{"compound": "ordered Mg₀.₅Zn₀.₅S", "space_group": "P4̄m2", "system": "Kᵢ center", "method": "r2SCAN, against HSE06's band edges", "position of the defect's donor level below E_CBM [eV]": 0.89, "acceptor charge transition level referenced to the VBM [eV]": 3.28, "ionization energy of the deepest defect level, measured from the nearer band edge [eV]": 0.89}
{"compound": "ordered Mg₀.₂Zn₀.₈O", "space_group": "P3m1", "system": "N(O) center", "method": "r2SCAN, against HSE06's band edges", "position of the defect's donor level below E_CBM [eV]": 1.91, "ionization energy of the deepest defect level, measured from the nearer band edge [eV]": 1.11, "EA − EV of the dopant [eV]": 1.62}